DFT results

Formula & Case & Functional & Remark & Hydroxylation energy of the stoichiometric interface relative to O$_{2}$ and H$_{2}$ at 0 K, uncorrected [eV per OH added] \\
\hline
short-circuited Rh/o-Hf$_{0.5}$Zr$_{0.5}$O$_{2}$/Rh heterostructure (polar Pca2_1 phase, all layers (111)-oriented) & 6 cation planes thick, ordered alloy, fcc Rh strained to fit the film, abrupt single-domain model, polarization counted from cubic fluorite, with 1/2 O added and 1/2 H added for each outermost cation at its top interface, polarized away from the top interface & PBEsol on r2SCAN+rVV10 geometries & not checked against measurements; includes any change in the interface's reconstruction & -2.37 \\